DFT results

Compound  Space group  Theory  Result  experiment
HgAl2S4  Fd-3m  DFT (PBE)  length of lattice vector a 10.40 Å  a = 10.28 Å (spinel, metastable high-pressure phase)
Hf2IrAgSn2  R3m  r2SCAN meta-GGA  calculated largest energy gap near the Fermi level 0.898 eV; calculated E_gap (HOMO-LUMO) 0.898 eV  -